Calculated properties

r2SCAN gives KTiO(BO3) [P3] a formation energy of -2.81 eV per atom. r2SCAN gives RhVO4 [P21] a formation energy of -1.85 eV per atom. r2SCAN gives pseudobrookite-type trititanium pentoxide a formation energy of -3.23 eV per atom. When Ti3O5 (C2/m) is measured, the formation enthalpy is -2459.4 kJ/mol (298 K). r2SCAN predicts that RbBiF6 [R-3] has a formation energy of -2.40 eV per atom. r2SCAN+U gives Fe9O10 [P-1, No. 2] a formation energy of -1.47 eV per atom. r2SCAN predicts that PbCsH3 [Pm-3m, No. 221] has a formation energy of 0.03 eV per atom. r2SCAN gives Fe3TiScSi [P6_3mc, No. 186] a formation energy of -0.44 eV per atom. r2SCAN predicts that CsBiS2O8 [P-3, No. 147] has a formation energy of -1.66 eV per atom. r2SCAN gives PtFe3 [Pm-3n, No. 223] a formation energy of -0.21 eV per atom. r2SCAN predicts that ZnCuLi4O4 [Pmm2, No. 25] has a formation energy of -1.63 eV per atom. r2SCAN+rVV10 gives Zn2TlLiTe4 [I-42m, No. 121] a formation energy of -0.52 eV per atom. rev-vdW-DF2 gives PtSe2Br6 [P-1, No. 2] a formation energy of -0.17 eV per atom. r2SCAN predicts that CuTi2ZrN [Cmcm, No. 63] has a formation energy of -0.92 eV per atom. r2SCAN+rVV10 gives TlAsTe2 [P-3m1] a formation energy of -0.11 eV per atom. r2SCANh predicts that BiAc4O4Br [C2/m, No. 12] has a formation energy of -3.04 eV per atom. r2SCAN predicts that Pt2CoFe [P4/mmm, No. 123] has a formation energy of -0.29 eV per atom. PBE gives MnFe3Co2Si2 [P-4m2] a formation energy of -0.36 eV per atom. PBE predicts that WMnB2 [Pmc21] has a formation energy of -0.41 eV per atom. PBE gives AuLaGe [F-43m, No. 216] a formation energy of -0.73 eV per atom. r2SCAN+rVV10 gives ZrBi2Rb2Se6 [P-31m, No. 162] a formation energy of -1.09 eV per atom. r2SCAN predicts that InPtTa [F-43m, No. 216] has a formation energy of -0.51 eV per atom. r2SCAN gives UW3B6 [P-6m2] a formation energy of -0.31 eV per atom. PBE gives Si2O3F2 [I2_13, No. 199] a formation energy of -2.92 eV per atom. r2SCAN predicts that Ir2NaGe2 [I4/mmm, No. 139] has a formation energy of -0.40 eV per atom.